We ran r2SCAN (VASP) on Te on Si's site at the double Shockley stacking fault (6,2) on (0001) in SiC in P63mc (4H polytype, Zhdanov numbers counted towards the Si face, charge 0) (remark: the charge may not stay on the guest) and found that its Bader charge of Te at the site nearest the fault plane is 1.5 e, its d_min(Te–C) at the site closest to the fault plane is 2.052 angstrom, its Te off-site displacement (site nearest the fault plane) is 0.01 angstrom, its net atomic charge of Te from Bader analysis, far from the fault is 1.1 e, its minimum Te–C distance far from the fault plane is 2.095 angstrom and its off-center displacement of Te far from the fault is 0.36 angstrom.
We ran r2SCAN meta-GGA on a Ga atom (neighbours O at 1.83, 1.84, 1.90 and 1.91 Å; nearest metal Zn at 2.97 Å; 2.79 Å from the defect) at interstitial H (charge 0; as H on metal; nearest metals Zn at 1.8 Å, Ga at 1.9 Å, Ga at 2.8 Å, Ga at 2.8 Å and Zn at 3.1 Å) in amorphous In-Ga-Zn oxide (In:Ga:Zn = 1:3:2) (remark: a learned potential made the glass; this form is never the stable one in HSE06) and found that its s-like net spin within the atom's PAW radius is -0.002 electrons, its p spin population ρp inside the atom's PAW sphere is -0.003 electrons and its on-site d spin population (PAW sphere) is 0.001 electrons.
When P at the Σ5 symmetric tilt GB in bcc Mo with boundary plane (210) and tilt axis [001] (replacing Mo, 1.13 solute atoms per nm²) is calculated with PBEsol + Landauer transport (remark: the same calculation in r2SCAN missed its lab check on pure metals' clean boundaries; may not be converged), the additional specific resistance due to the solute is -0.003 fΩ m², the resistance-area product is 0.905 fΩ m², the mean electron reflectance is 53.1 % and the conductance per area from the Landauer formula is 0.5872 ×10¹⁵ S/m².
When the gas-phase dissociative ionization e⁻ + Hdmae → (CH3)2NCHCH2OH + H⁺ + 2 e⁻ (parent molecule: 2-dimethylaminoethanol) is calculated with ωB97M-V//ωB97X-D3(BJ), the minimum energy thermochemically required for the reaction at 0 K is 17.30 eV.